DFT results

hafnium(III) nitride (space group Fm-3m), interstitial tin diffusion; PBEsol on r2SCAN geometries (remark: not checked against measurements); migration barrier in all three dimensions: 3.26 eV; solution energy at the highest saddle point, relative to bulk Sn: 16.45 eV; E_int − E_min, with E_int for the true interstitial and E_min for the lowest-energy form, on a host site: 2.95 eV; direct interstitial hopping barrier (no intermediate substitutional configuration): 0.42 eV